Computed values

## Nb7Mo [P4/mmm], neutral Mo-on-Nb antisite (site 2 of 4), 32-atom cell
HSE06 results
density of states within about 0.4 eV of the Fermi level: 1.038 states/eV per atom

## rhombohedral Sb [R-3m], Hf substituting for Sb, 1 in 54
N12 results
remark: doubtful
density of states within about 0.4 eV of the Fermi level: 0.286 states/eV per atom

## As1 Mn1 Pd5 [P4/mmm]
PBEsol results
density of states within about 0.4 eV of the Fermi level: 0.341 states/eV per atom
spin polarisation near the Fermi level: 36.99 %
largest spin moment on one atom: 4.019 μB

## Ni2InTe [Pbcm], neutral Te-on-In antisite, 32-atom cell
HSE06 results
density of states within about 0.4 eV of the Fermi level: 0.391 states/eV per atom

## Mn5Si3-type Y₅Si₃, point defect Ni_Si, 1 out of 12
HSE06 results
density of states within about 0.4 eV of the Fermi level: 0.500 states/eV per atom

## Ga2 In1 Y5 [I4/mcm], point defect V_Y⁰ (4-fold site), 32-atom supercell
PBEsol results
remark: doubtful: it relaxed to a cell whose proportions differ from the given one's by over 8%
density of states within about 0.4 eV of the Fermi level: 1.005 states/eV per atom

## Ga7 Pd1 Y2 [P4̄m2]
vdW-DF3-opt1 results
density of states within about 0.4 eV of the Fermi level: 0.320 states/eV per atom

## Ca1 Pt1 Si1 [P2₁3]
mBEEF results
density of states within about 0.4 eV of the Fermi level: 0.282 states/eV per atom

## Ca4 In1 Zn3 [I4/mmm], point defect Ca_In⁰, 32-atom supercell
HSE06 results
density of states within about 0.4 eV of the Fermi level: 0.554 states/eV per atom

## SrMg2SnSi [I4mm], Ge substituting for Sn, 1 in 5
HSE06 results
density of states within about 0.4 eV of the Fermi level: 0.244 states/eV per atom

## TaPd2 [Immm], Au substituting for Pd, 1 in 18
PBEsol results
density of states within about 0.4 eV of the Fermi level: 0.571 states/eV per atom

## FeIr4Al3 [P4/mmm], neutral Al vacancy (site 2 of 3), 32-atom cell
HSEsol results
density of states within about 0.4 eV of the Fermi level: 0.125 states/eV per atom
spin polarisation near the Fermi level: 29.46 %
net spin moment of the cell: 17.89 μB
largest spin moment on one atom: 3.688 μB

## YSc4 [C2/m], neutral Sc-on-Y antisite, 30-atom cell
r²SCAN results
density of states within about 0.4 eV of the Fermi level: 1.784 states/eV per atom

## Zr5SeO7 [R3m]
BLYP results
density of states within about 0.4 eV of the Fermi level: 0.281 states/eV per atom

## C1 Hf1 N3 Zr3 [P4mm], point defect V_Zr⁰ (next to 4 C and 2 N), 32-atom supercell
HISS results
density of states within about 0.4 eV of the Fermi level: 0.164 states/eV per atom

## L12 MnNi3 [Pm-3m], Mo substituting for Ni, 4.17% Mo
r²SCAN results
remark: doubtful: the average over energy may be far from the value at the Fermi level itself, and can even change the other way
density of states within about 0.4 eV of the Fermi level: 0.647 states/eV per atom
spin polarisation near the Fermi level: -28.94 %